We ran SCAN on IrGe (Pnma, no. 62) and found that its electronic DOS in a window of about ±0.2 eV centered on the Fermi energy is 0.510 states/eV per atom.
When ScBiFe2O6 (R3, no. 146) (ferromagnetic) is calculated with DFT (PBEsol), the electronic DOS in a window of about ±0.2 eV centered on the Fermi energy is 0.498 states/eV per atom, the spin polarisation of the electronic states near the Fermi level is -99.81 % and the largest local magnetic moment (spin contribution) is 3.338 Bohr magnetons.
We ran DFT (r2SCAN) on EuMgSb (I4/mmm, no. 139) and found that its electronic DOS in a window of about ±0.2 eV centered on the Fermi energy is 1.360 states/eV per atom, its spin polarisation of the electronic states near the Fermi level is 90.18 % and its largest local magnetic moment (spin contribution) is 6.533 Bohr magnetons.
We ran DFT (PBEsol) on Ca2LaPt2PdGe3 (Amm2, no. 38) (in the Ca2LaPt2PdSn3 lattice) and found that its electronic DOS in a window of about ±0.2 eV centered on the Fermi energy is 0.548 states/eV per atom, its VRH shear modulus G is 17.54 GPa, its Young's modulus (Voigt–Reuss–Hill average) is 46.56 GPa, its ν_VRH is 0.327, its longitudinal sound velocity v_l (polycrystalline) is 2.961 km/s and its transverse wave speed c_T in a polycrystalline solid is 1.501 km/s.
When WFeNi6 (P4/mmm, no. 123) is calculated with DFT (PBEsol), the electronic DOS in a window of about ±0.2 eV centered on the Fermi energy is 1.219 states/eV per atom, the spin polarisation of the electronic states near the Fermi level is -39.65 % and the largest local magnetic moment (spin contribution) is 2.941 Bohr magnetons.
We ran DFT (PBEsol) on Mn2Ni2Au (P4/mbm, no. 127) and found that its electronic DOS in a window of about ±0.2 eV centered on the Fermi energy is 0.735 states/eV per atom, its spin polarisation of the electronic states near the Fermi level is 26.23 % and its largest local magnetic moment (spin contribution) is 3.183 Bohr magnetons.
When In3BP4 (R-3m, no. 166) (6 GPa) is calculated with DFT (r2SCAN), the electronic DOS in a window of about ±0.2 eV centered on the Fermi energy is 0.379 states/eV per atom.
When La2Rh2PdSn3 (Amm2) is calculated with DFT (PBEsol), the electronic DOS in a window of about ±0.2 eV centered on the Fermi energy is 0.635 states/eV per atom.
When Ca8Co (Fm-3m, no. 225) (-0.75% uniaxial deformation along [110]) is calculated with HSE12s (remark: doubtful), the electronic DOS in a window of about ±0.2 eV centered on the Fermi energy is 0.613 states/eV per atom.
We ran r2SCAN+D3(BJ) on 2H-niobium disulphide (under biaxial strain of +1.5% in the (0001) plane) and found that its electronic DOS in a window of about ±0.2 eV centered on the Fermi energy is 0.948 states/eV per atom, its strain-induced change in total energy is 6.309 meV atom⁻¹ and its average in-plane stress (tensile positive) is 3.586 GPa.
When LuCuCoP2 (I-4m2) is calculated with mBEEF, the electronic DOS in a window of about ±0.2 eV centered on the Fermi energy is 0.279 states/eV per atom.
When Cu2PbS2Te (Imm2, no. 44) (1 GPa) is calculated with hybrid DFT (HSE06), the electronic DOS in a window of about ±0.2 eV centered on the Fermi energy is 0.563 states/eV per atom.
We ran r2SCAN+SOC on GdNiO2 (P4/mmm, no. 123) (12 GPa) and found that its electronic DOS in a window of about ±0.2 eV centered on the Fermi energy is 0.135 states/eV per atom, its largest local magnetic moment (spin contribution) is 6.750 Bohr magnetons and its magnitude of the largest atomic orbital magnetic moment is 0.056 Bohr magnetons.
We ran DFT (r2SCAN) on LaRuC2 (Cmcm, no. 63) (+3% [001]/[100] shear strain) and found that its electronic DOS in a window of about ±0.2 eV centered on the Fermi energy is 0.505 states/eV per atom, its strain-induced change in total energy is 4.570 meV atom⁻¹ and its shear component of the stress tensor is 3.414 GPa.
We ran DFT (PBEsol) on Sc2PdAl4Ge2 (I4/mmm, no. 139) and found that its electronic DOS in a window of about ±0.2 eV centered on the Fermi energy is 0.355 states/eV per atom.
When ZnFeIr2 (Fm-3m, no. 225) is calculated with DFT (PBEsol), the electronic DOS in a window of about ±0.2 eV centered on the Fermi energy is 0.518 states/eV per atom, the Fermi-surface average of v_F is 4.092 10⁵ m/s, the spin polarisation of the electronic states near the Fermi level is 67.04 %, the VRH shear modulus G is 102.7 GPa, the Young's modulus (Voigt–Reuss–Hill average) is 272.0 GPa and the second-order elastic constant C11 is 335.4 GPa.
When Pd4Cu3Ge (I4/mmm, no. 139) is calculated with DFT-LDA, the electronic DOS in a window of about ±0.2 eV centered on the Fermi energy is 0.326 states/eV per atom.
We ran MS0 on Zr3IrCoNiAl3 (P-6, no. 174) (under biaxial strain of +2.4% in the (0001) plane) and found that its electronic DOS in a window of about ±0.2 eV centered on the Fermi energy is 0.466 states/eV per atom.
When CrMoC2 (P-6m2, no. 187) is calculated with HSEsol, the electronic DOS in a window of about ±0.2 eV centered on the Fermi energy is 0.205 states/eV per atom, the Fermi-surface average of v_F is 4.609 10⁵ m/s, the VRH shear modulus G is 276.8 GPa, the Young's modulus (Voigt–Reuss–Hill average) is 676.4 GPa, the second-order elastic constant C11 is 694.0 GPa and the second-order elastic constant C12 is 245.1 GPa.
We ran optB86b-vdW on TaNi2Al5 (I4/mmm, no. 139) (6 GPa) and found that its electronic DOS in a window of about ±0.2 eV centered on the Fermi energy is 0.282 states/eV per atom.
We ran WC on Lu5SbBi4 (I4/m, no. 87) and found that its electronic DOS in a window of about ±0.2 eV centered on the Fermi energy is 0.157 states/eV per atom.
When PbZn4Se5 (I4/mmm, no. 139) is calculated with DFT (r2SCAN), the electronic DOS in a window of about ±0.2 eV centered on the Fermi energy is 0.133 states/eV per atom.
When Co3Ga (Cmcm) (no spin) is calculated with DFT-LDA, the electronic DOS in a window of about ±0.2 eV centered on the Fermi energy is 2.072 states/eV per atom and the energy difference ΔE relative to the calculation started from ferromagnetic (FM) order is 72.87 meV per Co atom.
We ran TASK on Fe2In3 (P-3m1, no. 164) and found that its electronic DOS in a window of about ±0.2 eV centered on the Fermi energy is 0.287 states/eV per atom, its spin polarisation of the electronic states near the Fermi level is -33.50 % and its largest local magnetic moment (spin contribution) is 2.732 Bohr magnetons.
When Ta2CoZn (P4/mmm, no. 123) is calculated with rMS-RPBEl, the electronic DOS in a window of about ±0.2 eV centered on the Fermi energy is 0.758 states/eV per atom and the Fermi-surface average of v_F is 3.418 10⁵ m/s.
When CoNiSi2 (P2_1, no. 4) (in the CoPtSi2 lattice) is calculated with DFT (PBEsol), the electronic DOS in a window of about ±0.2 eV centered on the Fermi energy is 0.499 states/eV per atom.
We ran hybrid DFT (HSE06) on Mo5Ag3Ni2 (Cm, no. 8) (10 GPa) and found that its electronic DOS in a window of about ±0.2 eV centered on the Fermi energy is 0.466 states/eV per atom.
When RhCoNi2Pt2 (P1, no. 1) (in the RhCoNi2Ag2 lattice) is calculated with DFT (PBEsol), the electronic DOS in a window of about ±0.2 eV centered on the Fermi energy is 1.381 states/eV per atom, the spin polarisation of the electronic states near the Fermi level is -51.45 % and the largest local magnetic moment (spin contribution) is 2.018 Bohr magnetons.
When Fe5CoNi (Cm, no. 8) is calculated with optB88-vdW, the electronic DOS in a window of about ±0.2 eV centered on the Fermi energy is 0.858 states/eV per atom, the spin polarisation of the electronic states near the Fermi level is -61.14 % and the largest local magnetic moment (spin contribution) is 2.662 Bohr magnetons.
When Rh8Co (I4/mmm, no. 139) is calculated with DFT (PBEsol) (remark: doubtful: the run may have ended in a false, metastable or unconverged electronic or spin state), the electronic DOS in a window of about ±0.2 eV centered on the Fermi energy is 1.397 states/eV per atom.
When Hf2PdNiSi4 (Pm, no. 6) is calculated with LAK, the electronic DOS in a window of about ±0.2 eV centered on the Fermi energy is 0.454 states/eV per atom.
We ran DFT (r2SCAN) on PdCoAu6 (I4/mmm, no. 139) and found that its electronic DOS in a window of about ±0.2 eV centered on the Fermi energy is 0.485 states/eV per atom, its spin polarisation of the electronic states near the Fermi level is -37.51 % and its largest local magnetic moment (spin contribution) is 2.105 Bohr magnetons.